Simulation summary

Compound; Symmetry; System; Functional; Result
Fr₅CuO₂S; P4/mmm, no. 123; -; DFT (r2SCAN); calculated minimum direct band gap 0.649 eV
CsRb₂Na₃Bi₂; R-3m, no. 166; -; hybrid DFT (HSE06); calculated minimum direct band gap 0.531 eV
Ba₂AgAs; R-3m, no. 166; -; vdW-DF3-opt1; calculated minimum direct band gap 0.684 eV
CsTaOBrF₃; P1, no. 1; -; vdW-DF3-opt1; calculated minimum direct band gap 3.139 eV
Mg₂HgZn₅Se₈; P3m1, no. 156; +3% uniaxial strain along [11-20]; DD-RSH-CAM; calculated minimum direct band gap 1.951 eV
Ga2Al2PAs3; Cm; -; hybrid DFT (HSE06); calculated minimum direct band gap 1.768 eV
B₂ClBr₅; Pm, no. 6; at 8 GPa; HSE06+D3; calculated minimum direct band gap 4.241 eV
GaBP₂; P3m1, no. 156; -1.5% biaxial strain in the (0001) plane; HSE12s; calculated minimum direct band gap 1.298 eV
LiSr₂PO; P4/mmm, no. 123; -; DFT (r2SCAN); calculated minimum direct band gap 0.366 eV
Cd₃MgSTe₃; P3m1, no. 156; -; DFT-LDA; calculated minimum direct band gap 0.333 eV
Cs₂SeI₄; I4/mmm, no. 139; +2.4% biaxial strain in the (001) plane; hybrid DFT (HSE06); "calculated minimum direct band gap 2.650 eV; elastic strain energy 1.900 meV per atom; average of the two in-plane principal stresses (tension taken as positive) 0.232 GPa"
MgZnSi₂N₄; I-4, no. 82; -; HSE12s; calculated minimum direct band gap 5.036 eV
GeS2; Ibam; on the lattice of SiS2; DD-r2SCANH; calculated minimum direct band gap 3.888 eV
CdZn₅S₄Se₂; P3m1, no. 156; -; HSE12+SOC; calculated minimum direct band gap 2.711 eV
Ga2STe2; I41md; -; AM05; calculated minimum direct band gap 0.999 eV
Ag₂HgBr₂I₂; P1, no. 1; +1.5% biaxial strain in the (010) plane; hybrid DFT (HSE06); calculated minimum direct band gap 2.299 eV